Mn6Ge2P in P-62m, (10-10) surface, 16.4 Å film by hybrid DFT (HSE06) (remark: doubtful: it includes the strain energy of another functional's geometry) -> specific surface energy 1.22 J/m^2
MgLaYAg in P4mm, (110) surface, 5.3 Å film by DFT (PBEsol) -> specific surface energy 0.98 J/m^2
ordered IrIn₀.₂Al₀.₈(110) slab in #123, 8.4 Å slab by optPBE-vdW (remark: doubtful: it includes the strain energy of another functional's geometry) -> specific surface energy 1.87 J/m^2
Pd₄Cu₃Sn₂(001) slab in #12, 15.9 Å slab by DFT (PBEsol) -> specific surface energy 1.68 J/m^2
Be₄CdTe₅(100) slab in #119, 6.1 Å slab by DFT (PBEsol) -> specific surface energy 0.46 J/m^2
In₄GaP₄As(100) slab in #44, 8.2 Å slab by DFT (PBEsol) -> specific surface energy 0.66 J/m^2
PbSn₄SeTe₄(100) slab in #139, 4.4 Å slab by DFT (PBEsol) -> specific surface energy 0.26 J/m^2
Ag₂V₃S₆Se(10-10) slab in #189, 14.1 Å slab by DFT (PBEsol) -> specific surface energy 1.12 J/m^2